- tetragonal iron(II) selenide in No. 129: DFT (PBE) (remark: doubtful) density of states within about 0.4 eV of the Fermi energy 0.802 states/eV per atom
- monoclinic ordered Ta0.5Nb0.5Al3 in No. 12, Hg_Al (next to 8 Al, 3 Nb and 1 Ta), on 1 of 18 sublattice sites: DFT (PBEsol) density of states within about 0.4 eV of the Fermi energy 0.222 states/eV per atom
- Pt3Bi2S2 in I213, Br substituting for S, 1 in 8: TPSS density of states within about 0.4 eV of the Fermi energy 0.256 states/eV per atom
- InAl2N2P in P3m1, C substituting for N (next to 1 Al), 1 in 8: DFT-LDA density of states within about 0.4 eV of the Fermi energy 0.089 states/eV per atom
- Ti2GaC MAX phase in No. 194: revPBE density of states within about 0.4 eV of the Fermi energy 0.374 states/eV per atom
- trigonal NbMoSe4 in No. 164, neutral V_Se (site 1 of 4), simulation box of 36 atoms: optB88-vdW (remark: doubtful) density of states within about 0.4 eV of the Fermi energy 0.388 states/eV per atom
- trigonal Ga3AlN2As2 in No. 156: DFT (PBE) density of states within about 0.4 eV of the Fermi energy 0.134 states/eV per atom
- ReMoS2Te2 in P3m1, Sb substituting for Te (next to 3 Re), 1 in 8: DFT-LDA density of states within about 0.4 eV of the Fermi energy 0.317 states/eV per atom
- Sb2InGaSe4Te2 in Cm: DFT-LDA (remark: doubtful) density of states within about 0.4 eV of the Fermi energy 0.265 states/eV per atom
- TiSnSe4 in P-3m1: vdW-DF-cx density of states within about 0.4 eV of the Fermi energy 0.265 states/eV per atom
- tetragonal BaIn4 in No. 139: PBE+D3 density of states within about 0.4 eV of the Fermi energy 0.303 states/eV per atom
- MnCo4Ni3 in P-4m2, Cu substituting for Ni (next to 8 Co, 2 Mn and 2 Ni), 8.33% Cu: DFT (PBE) density of states within about 0.4 eV of the Fermi energy 1.197 states/eV per atom, spin polarization P close to the Fermi level -42.19 %, net spin magnetization integrated over the cell 45.19 Bohr magnetons, largest atomic spin magnetic moment 3.075 Bohr magnetons
- HfTa3C4 in Pm-3m, O substituting for C (next to 2 Hf and 4 Ta), 1 in 16: r2SCAN+D3(BJ)-ATM density of states within about 0.4 eV of the Fermi energy 0.293 states/eV per atom
- MnP-type nickel monosilicide in No. 62, Ga_Si, 6.25% Ga doping, -0.5% biaxial strain in the (001) plane: DFT-LDA density of states within about 0.4 eV of the Fermi energy 0.261 states/eV per atom
- hexagonal Ni2Al5 in No. 194, Co_Ni (9-fold site), on 1 of 8 sublattice sites: r2SCAN+rVV10 density of states within about 0.4 eV of the Fermi energy 0.331 states/eV per atom
- rhombohedral ferric sulfide in No. 167, (0001) surface plane, 4.7 Å thick film: DFT (PBE) (remark: doubtful) density of states within about 0.4 eV of the Fermi energy 1.139 states/eV per atom